DFT results

Formula, Space group, Method, Bulk elastic modulus [GPa]
Co₂FeSb₃Ti₂, "P3m1, no. 156", r2SCAN, 111
CaF₆Li₄, "P4/mmm, no. 123", r2SCAN, 71
MnO₄Ta, "I4₁md, no. 109", r2SCAN+U, 196
Cs₂HgRb₂S₂, "R3̄m, no. 166", r2SCAN+rVV10, 19